With HSEsol, we obtain for Ca2LaNi(110) surface (space group P4mm) (t_film = 10.0 Å) a WF of 2.85 eV.
Calculations on Sc3MnAl3Si2(10-10) surface (space group P-62m) (t_film = 22.8 Å) with HSE06 (remark: not the ground state) yield a WF of 3.26 eV.
Calculations on neutral antisite Zn on the Mg sublattice (Zn(Mg)) (site 1 of 2) in ordered Mg0.25Cd0.375Zn0.375O (space group Pm) (supercell of 32 atoms) with PBEsol yield a calculated largest energy gap near the Fermi level of 0.398 eV and a calculated energy separation between the highest filled and lowest empty states of 0.398 eV.
Calculations on ScMnGe(001) surface (space group P4/nmm) (t_film = 13.4 Å) with HSE06 (remark: doubtful: it includes the strain energy of another functional's geometry) yield a surface energy σ of 1.12 J m-2.
With PET-OMAD-S+D3(BJ) (machine-learned potential), we obtain for Sb substituting for Te (Sb(Te)) (3-fold site) in rhombohedral Bi2Te3 (1 of 21 replaced) a substitutional energy of 0.49 eV.
Calculations on La4Ni3Pb4 (space group R3) with SG4 yield a DOS near E_F (about ±0.4 eV) of 0.781 states/eV per atom.
With r2SCAN, we obtain for perovskite SrHfS3(100) surface (t_film = 14.1 Å) a surface energy σ of 0.65 J m-2.
Calculations on delafossite AgInO2(10-10) surface (space group R-3m) (t_film = 4.7 Å) with MACE-MPA-0 (machine-learned potential) yield a surface energy σ of 1.28 J m-2.
With HSE06, we obtain for the (100) surface of FePtPdNi (space group I-4m2) (7.6 Å film) a DOS near E_F (about ±0.2 eV) of 0.333 states/eV per atom, a DOS spin polarization near E_F of -40.57 % and a largest atomic spin magnetic moment of 3.664 μ_B.
Calculations on the (100) surface of Pd5Ag4 (space group I4/mmm) (12.6 Å film) with r2SCAN yield a DOS near E_F (about ±0.2 eV) of 0.643 states/eV per atom.
With PBEsol, we obtain for neutral antisite Mg on the Ni sublattice (Mg(Ni)) in CaMgNiGe2 (space group I-4m2) (supercell of 25 atoms) a DOS near E_F (about ±0.4 eV) of 0.331 states/eV per atom.
Calculations on Pt substituting for Pd (Pt(Pd)) in Mg5Pd (space group P31m) (1 of 12 replaced) with PBEsol yield a substitutional energy of -0.45 eV.